DFT results

Calculations on intermetallic SrAuBi in I41md with PET-MAD-S 1.6 (machine-learned potential) yield an energy relative to the P-6m2 structure of 22.99 meV/atom.
Calculations on CaAuAs in P4/nmm with RPA@r2SCAN yield an energy relative to the P-6m2 structure of 101.5 meV/atom.